Formula  Symmetry  System  Theory  Result  experiment
NaPbIrH6  P3m1  -  rMGGAC  calculated minimum direct energy gap 2.897 eV  -
CdMg7S5Se3  P3m1  -  sX-LDA  calculated minimum direct energy gap 2.826 eV  -
InGaAl2N4  P-42m  -  HSE06 hybrid DFT  calculated minimum direct energy gap 3.133 eV  -
NaCaLaF6  P3  -  HISS  calculated minimum direct energy gap 10.79 eV  -
MgAg2SiTe4  I-42m  -  B1WC  calculated minimum direct energy gap 1.431 eV  -
6H-SiC  P63mc  pressure: 5 GPa  DD-RSH-CAM  calculated minimum direct energy gap 4.399 eV  SiC (cubic, F-43m) at ambient pressure: smallest direct gap 6.0 eV (300 K)
Zn4SSe2Te  R3m  -  HSE06 hybrid DFT  calculated minimum direct energy gap 1.306 eV; m_h* (harmonic average over directions) 0.314 m₀  -
Bi2O2Se  Immm  -  TPSSh  calculated minimum direct energy gap 1.808 eV  -
Ba2AgCuTe2F2  P-4m2  pressure: 2 GPa  M06-2X  calculated minimum direct energy gap 5.121 eV  -
ZnSiN2  R3m  -  PBE0  calculated minimum direct energy gap 2.820 eV  -
AuAlS2  Pccm  -  HSE06+D3(BJ)  calculated minimum direct energy gap 2.580 eV; m_h* (harmonic average over directions) 0.305 m₀  -
ZnGeO3  R-3  with the lattice vectors of ZnSnO3  HISS  calculated minimum direct energy gap 3.901 eV  -